Computed values

[r²SCAN+rVV10] single Au atom on unsupported 1H-phase WS2 monolayer with one W atom removed, where the adatom comes to rest: Bader charge of Au = 0.19 e, Hirshfeld-partitioned spin magnetization on Au = 0.08 μ_B, total magnetic moment = 1 μ_B, shortest Au-S distance = 2.36 angstrom, shortest Au-W distance = 3.02 angstrom
[ωB97X-D3(BJ)] gaseous IrCl(CO)⁺, doublet, cation of: carbonylchloroiridium: Hirshfeld charge q(Ir) = 0.62 e, Hirshfeld charge q(Cl) = 0.13 e, Hirshfeld charge on the CO ligand = 0.25 e, Hirshfeld spin population ρ_spin(Ir) = 0.81, Hirshfeld spin population ρ_spin(Cl) = 0.20, Hirshfeld spin density on the CO ligand = -0.01
[DFT-HSE06] magnesium monoxide (MgO) [Fm-3m], P substitutional on O, total spin moment of 0 μB in the +3 charge state and 1 μB in the +2 charge state (remark: it has rearranged away from the named sites; a lower electronic state was found; one charge is never the lowest (negative U); such values missed their lab check): energy released on relaxing charge state +3 from the equilibrium geometry of charge state +2 to its own = 2.94 eV, energy released on relaxing charge state +2 from the equilibrium geometry of charge state +3 to its own = 2.91 eV
[harmonic transition-state theory on optB88-vdW//rev-vdW-DF2] cleavage of a bond to H in SiHN(C(CH3)(NCH3))(CH3)* forming SiN(C(CH3)(NCH3))(CH3)* and H* on NiSi(111) terminated by a mixed Ni/Si layer (remark: the same calculation in rev-vdW-DF2 missed its lab check on barriers; the surface itself rearranges): log10 of the backward rate constant in site⁻¹ s⁻¹ at 300 °C and unit coverages = 6.2
[r²SCAN+rVV10//rev-vdW-DF2] the sublimation 2 Cu(OAc)(s) → Cu2C4H6O4(g), chain structure, space group P21/m, 4 formula units per primitive cell (remark: the same calculation in rev-vdW-DF2 missed its lab check on differences between like compounds; a free molecule has an imaginary mode): vibrationless sublimation energy Δ_subE at 0 K = 168.8 kJ mol⁻¹, latent heat of sublimation at 298 K = 162.9 kJ mol⁻¹
[RPBE//rev-vdW-DF2] the reaction CHOH* → CH* + OH* on Ni-terminated δ-Ni2Si(100) (axes b < a < c): ETS − EIS, with the adsorbed reactant as initial state = 0.99 eV
[RPBE on r²SCAN geometries] nickel disilicide (NiSi2) [Fm-3m], slip by 1/2[1-10] on (111), interplanar spacing at the slip plane 1.58 Å, 2% biaxial tensile strain in the slip plane (remark: not checked against measurements): unstable SFE with both in-plane and out-of-plane relaxation = 689 mJ/m²
[DD-r²SCAN] alpha-aluminium oxide [R-3c], Os substitutional on Al, total spin moment of 1 μB in the 0 charge state and 0 μB in the -1 charge state: mass-weighted atomic displacement between the relaxed 0 and -1 charge states = 1.23 amu^½ Å, peak atomic displacement for the 0/-1 charge-state pair = 0.08 angstrom
[harmonic transition-state theory on RPBE//rev-vdW-DF2] the reaction Al(CH3CH(CH2)CH3)(iPr-amd)* → Al(CH3CH(CH2)CH3)* + iPr-amd* on Al/Ni-terminated NiAl(110), iPr-amd: N,N'-diisopropylacetamidinate (remark: the saddle has no imaginary mode on a rigid slab; DFT didn't follow the whole path): log10 of the forward rate coefficient in s⁻¹ at 200 °C = 4.1, log10 of the forward rate coefficient in s⁻¹ at 300 °C = 5.7, log10 of the forward rate coefficient in s⁻¹ at 400 °C = 6.8, log10 of the backward rate constant in site⁻¹ s⁻¹ at 300 °C and unit coverages = 7.5
[LAK on r²SCAN geometries] amorphous In-Ga-Zn oxide (In:Ga:Zn = 2:1:1), Zn atom (bonded to 3 O and 1 H; to 4 O without the defect; 1.73 Å from the defect) at interstitial H (charge -1; as H on metal; nearest metals Zn at 1.6 Å, Zn at 1.7 Å, In at 2.6 Å, Ga at 2.9 Å and Zn at 3.2 Å) (remark: such values missed their lab check; a learned potential made the glass; usually not the lowest form at this charge; includes a lasting rearrangement of the glass): C_Q (e²qQ/h) of ⁶⁷Zn = -26.9 MHz
[PBE0-D3(BJ)//ωB97X-D3(BJ)] gas-phase ion-pair formation e⁻ + WF5(OSiMe3) → WF5⁻ + OSiMe3⁺ (rearranged) + e⁻ (remark: not checked against measurements): Eth (thermochemical, 0 K) = 8.43 eV
[BEEF-vdW on rescaled rev-vdW-DF2 geometries] F in place of one Ti atom in the top plane of the Si/Ti-terminated C54-TiSi2(131) surface, a < b < c setting, F relaxes off-site (remark: the same calculation in rev-vdW-DF2 missed its lab check on pure metals; metastable, as the impurity lies lower away from the site): F-for-Ti substitutional energy with μ(F) = E(HF, gas) − ½E(H2, gas) and μ(Ti) = E(solid Ti) per atom = 0.62 eV
[scalar-relativistic ωB97M-V] beryllium–chlorine neutral-atom pair in isolation, lowest state identified, atoms colliding head-on, vs. initial relative kinetic energy (remark: not checked against measurements): r_min at 1000 eV = 0.2646 angstrom, r_min at 3000 eV = 0.1424 angstrom
[ωB97M-V without VV10//ωB97X-D3(BJ)] gaseous BI, name: boron monoiodide: net dipole moment = 1.33 D
[r²SCAN-D4//ωB97X-D3(BJ)] the gas-phase dissociative ionization e⁻ + ZnMe(OtBu) → Zn(OtBu) + CH3⁺ + 2 e⁻ (remark: not checked against measurements): Eth (thermochemical, 0 K) = 13.15 eV
[ωB97M-V/C-PCM//B3LYP-D4] the aqueous cleavage of the Ge-Ge bond of Ge(GeH3)2F-GeH3 (a cluster model of germanium) by water, 3 further explicit waters, in pure water, direct path with no adduct (remark: this method missed its lab check; the change with temperature is unreliable; a lower path may exist; ωB97M-V's barriers for Ge and SiGe are far above those from measured etch rates): log₁₀(k_TST/s⁻¹) per bond (pure H₂O, 80 °C) = -12.4, log₁₀(k_TST/s⁻¹) per bond (pure H₂O, 160 °C) = -9.2
[r²SCAN with HSE06 band edges] beta-trisilicon tetranitride [P6_3/m], Ce substitutional on Si, best-case growth conditions for incorporation, μ_Ce = -3.08 eV and μ_Si = -1.6 eV with the elemental standard states as zero (remark: not converged with the cell's size; not checked against measurements): E_f(q = +1, EF = E_VBM) = 3.74 eV, E_f(q = 0, EF = E_VBM) = 4.41 eV, E_f(q = -1, EF = E_VBM) = 7.76 eV, E_f(q = -2, EF = E_VBM) = 13.48 eV, energy of defect formation with the Fermi level at the gap centre = 4.41 eV
[LAK on r²SCAN geometries] amorphous oxide with a metal composition of In:Ga:Zn = 1:1:2, O atom (neighbours Ga at 1.81 Å (which has 3 O), Zn at 1.95 Å (4 O), In at 2.03 Å (5 O); 2.79 Å from the defect) at an O vacancy (charge +1; the missing O was bonded to 2 Ga and 1 Zn; nearest metals Ga at 1.9 Å, Zn at 2.6 Å, Ga at 2.9 Å, Zn at 3.1 Å and Zn at 3.2 Å) (remark: a learned potential made the glass; this form is never the stable one in HSE06): s contribution to the local spin moment in the PAW sphere = 0.006 electrons, atomic p spin population (PAW sphere) = 0.058 electrons
[HSE06-D3(BJ)//r²SCAN+rVV10] wurtzite-type CoO(0001) surface with a bridging OH coverage of 5.7 nm⁻² (model of the native oxide of Co), reaction OH* + H2 → H* + H2O, surface cell area 1.40 nm² (remark: not checked against measurements): reaction energy before product desorption, relative to the separated reactants = 0.04 eV, ΔE_rxn (separated reactants → separated products) = 1.31 eV, annealed-surface reaction energy, separated reactants to separated products = 0.97 eV, gaseous product desorption energy = 1.27 eV
[ωB97M-V//ωB97X-D3(BJ)] the gas-phase dissociation HCOOMe⁻ (in loosely held pieces) → OCH3 + HCO⁻, parent molecule: methyl formate (remark: not checked against measurements; the ion is at best metastable): energy change on dissociation at 0 K = 3.64 eV
[rev-vdW-DF2//r²SCAN+rVV10] HCl on AlN(0001) with 75% of top Al sites capped by NH2 and 25% by NH3, coverage 1.00 per nm², reacted: split into Cl (unbound) and H (on N), 1 Cl-H bond opened (remark: not checked against measurements; the slab has an unscreened polarization field; other products may be lower): reaction energy for chemisorption from the gas, with reaction at the surface (negative = exothermic) = -1.09 eV
[DFT-r2SCAN] F migration along a Σ3 [1-10](112) symmetric tilt boundary of bcc-W (remark: this method missed its lab check): segregation energy from the W lattice interior, most stable bulk site as reference (negative = stable segregation) = -1.15 eV
[DFT-HSE06] near-interface N vacancy in Si4O5N2/Si(001), in a-Si4O5N2 0.4 Å from interface 1, at a site bound to 3 Si, Fermi energy at the Si valence-band edge, against the isolated N2 molecule (remark: one site in one model; not checked against measurements): defect formation energy in charge state 0 = 3.90 eV, defect formation energy in charge state -1 = 5.18 eV
[ωB97M-V//r²SCAN+rVV10] CuCl(110), ligand transfer Cl* + H(Me2amd) → Me2amd* + HCl (Me2amd = N,N'-dimethylacetamidinate), which hands Me2amd to a top Cu atom (originally bonded to 3 Cl), 1.60 nm² supercell (remark: not checked against measurements; the product has a lower form; the whole slab distorted, so it may not be the real surface): ΔE_rxn (separated reactants → separated products) = 0.65 eV, energy change on desorption of the gaseous product = 0.36 eV
[DFT-r2SCAN] iridium (Ir) [Fm-3m], free-standing 3.11 nm thick (111) film, 14 monolayers (remark: this method missed its lab check on elements' work functions): workfunction ϕ = 5.54 eV
[scalar-relativistic ωB97M-V] boron–nickel neutral-atom pair in isolation, lowest-energy state found, with respect to the isolated atoms (remark: not checked against measurements): V(r = 0.8 Å) = 47.01 eV, V(r = 0.9 Å) = 25.66 eV, V(r = 1 Å) = 13.73 eV, V(r = 1.1 Å) = 6.729 eV, V(r = 1.2 Å) = 2.493 eV, V(r = 1.3 Å) = -0.063 eV
[LAK + Boltzmann transport with a constant mean free path] PtMgSr [Pnma], crystal structure from r2SCAN, cell edges b, a, c in order of increasing length (remark: the same calculation in r2SCAN missed its lab check; the mean Hall coefficient's sign depends on the scattering that is assumed): ordinary RH (B ∥ a, B → 0, 295 K) = -2.12 ×10⁻¹⁰ m³/C, low-field Hall coefficient R0 for H ∥ b at T = 295 K = 0.887 ×10⁻¹⁰ m³/C, low-field ordinary RH (295 K, H ∥ c) = -3.25 ×10⁻¹⁰ m³/C, directionally averaged low-field Hall coefficient R0 at T = 295 K = -1.50 ×10⁻¹⁰ m³/C
[rev-vdW-DF2//r²SCAN+rVV10] Si(111):H (1 H per top Si), etch step (*Si)GeHCl2 + HF(g) + H2O(g) → *SiH + GeHCl2F(g) + H2O(g) (HF breaking the last Ge-Si back bond, with H2O as the proton's relay), cell area 1.15 nm² (remark: not checked against measurements): co-adsorption energy of the two reactant molecules (negative if bound) = -0.82 eV, ΔE (separated reactants → separated products) = 0.15 eV, ΔE (separated reactants → adsorbed products) = -0.33 eV, ΔE_des for removal of both gas-phase products = 0.47 eV
[transition-state theory on rev-vdW-DF2//r²SCAN+rVV10] pristine Ru(0001), tetrakis(dimethylamido)hafnium adsorbed on a full inhibitor layer of methoxytrimethylsilane (bound by SiMe3(OMe) → SiC4H11O* + ½ H2; 2.5 per nm²), less one molecule per cell,, at a gas pressure of 10 Pa, in a 1.57 nm² simulation cell (remark: not checked against measurements; with estimated vibrations): log10 θeq of the intact molecule at 250 °C, neglecting reactions = -9.7
[DFT-HSE06] fluorite calcium difluoride, Ge substitutional on Ca (remark: the host's gap may be too narrow): transition level ε(2+/0) measured from the VBM = 4.17 eV, transition level ε(2+/0) measured down from the CBM = 5.27 eV, transition level ε(3-/4-) measured from the VBM = 9.12 eV, transition level ε(3-/4-) measured down from the CBM = 0.33 eV
[HSE06 on r²SCAN+rVV10 geometries] h-BN-like Al0.75Sc0.25N with 8.33% Ga substitution on the cation sublattice, layers constrained to be planar, lattice-matched in plane to wurtzite (0001), biaxially strained by -2%, one SQS supercell (Al32Sc12Ga4N48) (remark: this method missed its lab check): theoretical energy gap (counting any defect levels) = 3.02 eV
[r²SCAN+rVV10] polar o-Hf0.5Zr0.5O2 with 6.25% of the cations replaced by La and 1.56% of the O sites left vacant as compensation, -1% biaxial strain relative to the polar phase's (001) plane, lowest-energy orientation for this phase, one Hf15Zr15La2O63 SQS cell: ECN of O = 3.3, mean bond length at O sites = 2.134 angstrom